First-principles data

r2SCAN + harmonic transition-state theory run on an In dangling bond (backed by two P and one O) near the interface of Al2O3 on In-terminated InP(001), 0.5 Å into the InP from interface 1, the upper cation-terminated (001) face of InP against Al2O3, total charge -1, reaction: In-H + H in a bond of the channel → bare In + H2 (remark: one path at one site in one model; the bonds that change differ from those named; only H's modes are counted, with one too many at the saddle; no tunnelling; not checked against measurements) finished: forward-rate isotope ratio, H over D, at T = 125 °C = 2.3, forward-rate isotope ratio, H over D, at T = 400 °C = 1.5, reverse-rate isotope ratio, H over D, at T = 125 °C = 2.8, reverse-rate isotope ratio, H over D, at T = 400 °C = 1.9
r2SCAN + harmonic transition-state theory run on V_O near the nitrided SiO₂/polar-face 4H-SiC interface, 2.3 Å into the amorphous SiO2 from interface 1, the Si face, (0001), of 4H-SiC against nitrided SiO2, total charge +1, reaction: Si-H-Si → Si-Si + H on a nearby anion (remark: one path at one site in one model; a higher saddle may be missing; only H's modes are counted; no tunnelling; not checked against measurements) finished: forward-rate isotope ratio, H over D, at T = 125 °C = 1.8, forward-rate isotope ratio, H over D, at T = 400 °C = 1.6
r2SCAN + harmonic transition-state theory run on an O vacancy near the interface of HfO2 on Si(001), 1.1 Å into the amorphous HfO2 from interface 1, the upper (001) face of Si against HfO2, total charge +2, reaction: H in the O vacancy + H on a nearby anion → the vacancy + H2 (remark: one path at one site in one model; the H2 is bound to the site; only H's modes are counted, with one too many at the saddle; no tunnelling; not checked against measurements) finished: forward-rate isotope ratio, H over D, at T = 125 °C = 2.1, forward-rate isotope ratio, H over D, at T = 400 °C = 1.5
r2SCAN + harmonic transition-state theory run on a Si dangling bond (backed by three Si) near the interface of Al2O3 on Si(001), 0.5 Å into the Si from interface 2, the lower (001) face of Si against Al2O3, total charge 0, reaction: Si-F + H2O → Si-OH + HF (remark: one path at one site in one model; only H's modes are counted, with one too many at the saddle; no tunnelling; not checked against measurements) finished: forward-rate isotope ratio, H over D, at T = 125 °C = 1.7, forward-rate isotope ratio, H over D, at T = 400 °C = 1.4, reverse-rate isotope ratio, H over D, at T = 125 °C = 1.2, reverse-rate isotope ratio, H over D, at T = 400 °C = 1.1
r2SCAN + harmonic transition-state theory run on a regular O atom near the interface of amorphous SiO2 on rutile SnO2(101), 1.9 Å into the amorphous SiO2 from interface 1, total charge +1, reaction: O-H → H on another O, sought towards the channel's middle (remark: one path at one site in one model; a route with other bond changes is lower; only H's modes are counted; no tunnelling; not checked against measurements) finished: forward-rate isotope ratio, H over D, at T = 125 °C = 3.1, forward-rate isotope ratio, H over D, at T = 400 °C = 2.1, reverse-rate isotope ratio, H over D, at T = 125 °C = 3.5, reverse-rate isotope ratio, H over D, at T = 400 °C = 2.2
r2SCAN + harmonic transition-state theory run on Si₂=N• dangling bond at the interface of nitrided SiO₂ with Si₀.₇₅Ge₀.₂₅(110) pseudomorphically strained to Si, 0.3 Å into the amorphous SiO2 from interface 2, total charge 0, reaction: N-H → bare N + H on a nearby anion (remark: one path at one site in one model; only H's modes are counted, with one too many at the saddle; no tunnelling; not checked against measurements) finished: forward-rate isotope ratio, H over D, at T = 125 °C = 2.1, forward-rate isotope ratio, H over D, at T = 400 °C = 1.5
r2SCAN + harmonic transition-state theory run on an N dangling bond (backed by three Al) near the interface of Al2O3 on Al0.25Ga0.75N(0001), 1.1 Å into the Al0.25Ga0.75N from interface 2, the N face, (000-1), of Al0.25Ga0.75N against Al2O3, total charge 0, reaction: N-H → bare N + H on a nearby anion (remark: one path at one site in one model; only H's modes are counted; no tunnelling; not checked against measurements) finished: forward-rate isotope ratio, H over D, at T = 125 °C = 3.9, forward-rate isotope ratio, H over D, at T = 400 °C = 2.4, reverse-rate isotope ratio, H over D, at T = 125 °C = 3.8, reverse-rate isotope ratio, H over D, at T = 400 °C = 2.4
r2SCAN + harmonic transition-state theory run on germanium dangling bond with two Si back-bonds and one Ge back-bond near the SiO₂/Si₀.₅Ge₀.₅(001) interface, Si₀.₅Ge₀.₅ relaxed, 0.5 Å into the Si0.5Ge0.5 from interface 2, total charge 0, reaction: Ge-H + NH3 → Ge-NH2 + H2 (remark: one path at one site in one model; an end point may not be fully relaxed; the path dips below its start; only H's modes are counted; no tunnelling; not checked against measurements) finished: forward-rate isotope ratio, H over D, at T = 125 °C = 3.9, forward-rate isotope ratio, H over D, at T = 400 °C = 2.4
r2SCAN + harmonic transition-state theory run on V_O near the a-Al₂O₃/a-SiO₂ interface, 5.2 Å into the amorphous Al2O3 from interface 1, total charge 0, reaction: among the atoms of the O vacancy + H2, a step that breaks Al-O, Al-H, Al-H, Al-O, Al-H and Al-O and forms Al-O, Al-O, Al-O and Al-H (remark: one path at one site in one model; a more direct path may be much lower; more than one step, with one saddle converged; only H's modes are counted, with one too many at the saddle; no tunnelling; not checked against measurements) finished: forward-rate isotope ratio, H over D, at T = 125 °C = 1.4, forward-rate isotope ratio, H over D, at T = 400 °C = 1.1
r2SCAN + harmonic transition-state theory run on non-defective N atom near the Si₃N₄/Si(001) interface, 2.0 Å into the amorphous Si3N4 from interface 2, total charge +1, reaction: H in a bond of the channel → H on the interface's N (remark: one path at one site in one model; only H's modes are counted; no tunnelling; not checked against measurements) finished: forward-rate isotope ratio, H over D, at T = 125 °C = 1.8, forward-rate isotope ratio, H over D, at T = 400 °C = 1.6, reverse-rate isotope ratio, H over D, at T = 125 °C = 3.9, reverse-rate isotope ratio, H over D, at T = 400 °C = 2.3